LDA run on Ca₂RuH₆(111) surface in #225, slab thickness = 4.1 Å (remark: doubtful: it includes the strain energy of another functional's geometry) finished: surface energy = 0.72 J/m²
EAM (force field) run on Ni₂AgAl₃(11-20) surface in #156, slab thickness = 4.2 Å finished: surface energy = 1.33 J/m²